DFT results

Task: estimate the r2SCAN result for Sc2Ni3Si (P63/mmc).
Answer: formation energy -0.75 eV per atom

Task: estimate the r2SCAN result for TaVW4 (P4/mmm).
Answer: formation energy -0.10 eV per atom

Q: What does vdW-DF-cx give for AgAlSTe (Cc) (remark: doubtful: it includes the strain energy of another functional's geometry)?
A: The formation energy is -0.52 eV per atom.

Task: estimate the MS1 result for CaLa5Au6 (Immm) (remark: doubtful: it includes the strain energy of another functional's geometry).
Answer: formation energy -0.86 eV per atom

Q: What does rev-vdW-DF2 give for ZrNbTe4 (C2/m) (remark: doubtful: it includes the strain energy of another functional's geometry)?
A: The formation energy is -0.62 eV per atom.

Task: estimate the LDA result for Mn2SiGe3 (Amm2) (remark: not the ground state).
Answer: formation energy -0.05 eV per atom

Q: What does HSE06 give for Ag5Cu (Amm2)?
A: The formation energy is 0.05 eV per atom.

Q: What does PET-OMat-S (machine-learned potential) give for Ti4Co16Cu3Ni (P-43m)?
A: The formation energy is -0.11 eV per atom.

Task: estimate the SevenNet-l3i5+D3(BJ) (machine-learned potential) result for a sheet of YbOBr (P4/nmm) (1 layer).
Answer: formation energy -2.14 eV per atom

Task: estimate the SOGGA result for RbSrCl3 (Pnma) (remark: doubtful: it includes the strain energy of another functional's geometry).
Answer: formation energy -2.27 eV per atom

Q: What does r2SCAN give for Cs2AgPbBrCl5 (I4)?
A: The formation energy is -1.54 eV per atom.

Q: What does PBEsol give for Au2Cu3 (Immm)?
A: The formation energy is -0.01 eV per atom.

Task: estimate the vdW-DF-C09 result for Zr3SnO8 (Immm) (remark: doubtful: it includes the strain energy of another functional's geometry).
Answer: formation energy -3.14 eV per atom

Q: What does HSE06 give for Mn2Ta2O7 (C2/m) (remark: not the ground state)?
A: The formation energy is -2.59 eV per atom.

Task: estimate the r2SCAN result for Ge5S2Se2Te (Cm) (remark: doubtful: it includes the strain energy of another functional's geometry).
Answer: formation energy -0.12 eV per atom

Q: What does r2SCAN+rVV10 give for Sr3Ca4 (I4/mmm)?
A: The formation energy is 0.02 eV per atom.

Q: What does r2SCAN give for Si4SeS (P-1) (remark: doubtful: it includes the strain energy of another functional's geometry)?
A: The formation energy is -0.24 eV per atom.

Task: estimate the r2SCAN result for LaScNi2Sn2 (P-3m1).
Answer: formation energy -0.71 eV per atom

Q: What does LDA give for a sheet of WReS4 (Cm) (1 layer) (remark: doubtful: it includes the strain energy of another functional's geometry)?
A: The formation energy is -0.71 eV per atom.

Q: What does HSE06 give for Sn2TiTe3Se3 (P1) (remark: doubtful: it includes the strain energy of another functional's geometry)?
A: The formation energy is -0.43 eV per atom.

Task: estimate the HSE06 result for HfZr5Ru4 (P4/mmm) (remark: doubtful: it includes the strain energy of another functional's geometry).
Answer: formation energy -0.68 eV per atom

Q: What does HSE06 give for BaSnZnSb2 (Cmc2_1) (remark: doubtful: it includes the strain energy of another functional's geometry)?
A: The formation energy is -0.52 eV per atom.

Task: estimate the LDA result for AgHg2BSe4 (I-4) (remark: doubtful: it includes the strain energy of another functional's geometry).
Answer: formation energy -0.10 eV per atom

Task: estimate the r2SCAN+D3(BJ) result for KMgSbCl6 (P312).
Answer: formation energy -1.72 eV per atom

Q: What does MACE-MPA-0 (machine-learned potential) give for Pt7ZnSi2 (I4/mmm)?
A: The formation energy is -0.58 eV per atom.

Q: What does PET-OMAD-S (machine-learned potential) give for NbW3Mo6 (P2_1/m)?
A: The formation energy is -0.03 eV per atom.

Task: estimate the PBEsol result for Hf2FePdSb2 (I-42d).
Answer: formation energy -0.69 eV per atom

Task: estimate the MACE-MPA-0 (machine-learned potential) result for Sr2IrCd2 (C2/m).
Answer: formation energy -0.27 eV per atom

Task: estimate the MACE-MPA-0 (machine-learned potential) result for YPt2Cu (I4/mmm).
Answer: formation energy -0.76 eV per atom

Q: What does r2SCAN give for ScIn2N3 (P-3m1)?
A: The formation energy is -0.67 eV per atom.

Task: estimate the r2SCAN+D3(BJ) result for a 2D sheet of Y2OBr2 (C2/m) (1-layer-thick film).
Answer: formation energy -2.59 eV per atom

Q: What does PET-MAD-S 1.6 (machine-learned potential) give for SrAgAl2Si (Imm2)?
A: The formation energy is -0.33 eV per atom.